transition-state theory on HSE06-D3(BJ)//r²SCAN+rVV10 predicts that tris(methylcyclopentadienyl)yttrium adsorbed on a full inhibitor layer of aniline (bound by aniline + OH* → C6H6N* + H2O; 4.2 per nm²) on a-HfO2 (6.7 OH/nm²) (1.19 nm² cell, gas at 10 Pa) (remark: not checked against measurements; one patch of a glass that a learned potential made; with estimated vibrations) has a log10 θeq of the intact molecule at 250 °C, neglecting reactions of -6.4.

transition-state theory on HSE06-D3(BJ)//r²SCAN+rVV10 predicts that MoCl5 adsorbed on α-cristobalite SiO2(101) with 4.9 OCH3 per nm² (1.63 nm² cell, gas at 10 Pa) (remark: not checked against measurements) has a log10 θeq of the intact molecule at 250 °C, neglecting reactions of -6.7.

transition-state theory on rev-vdW-DF2//r²SCAN+rVV10 predicts that (cyclopentadienyl)tris(dimethylamido)hafnium adsorbed on a full inhibitor layer of butyl(dimethylamino)dimethylsilane (bound by SiMe2(nBu)(NMe2) → SiC8H20N* + ½ H2; 1.9 per nm²) on Ru(0001) (clean surface) (1.57 nm² cell, gas at 10 Pa) (remark: not checked against measurements; with estimated vibrations) has a log10 θeq of the intact molecule at 250 °C, neglecting reactions of -9.6.

transition-state theory on r²SCAN+rVV10 predicts that RuO4 adsorbed on β-Si3N4(0001) surface with 6.0 Cl atoms and 6.0 NH groups per nm² (1.50 nm² cell, gas at 10 Pa) (remark: not checked against measurements) has a log10 θeq of the intact molecule at 250 °C, neglecting reactions of -9.0.